DFT results

Crystal  Space group  Method  Remark  Energy of mixing from Au3VSe4 and Ag3VSe4 in the P-43m structure [meV/atom]
Ag2AuVSe4  P-42m  SCAN+rVV10  doubtful: the cell and its end members may not have kept one structure  -0.372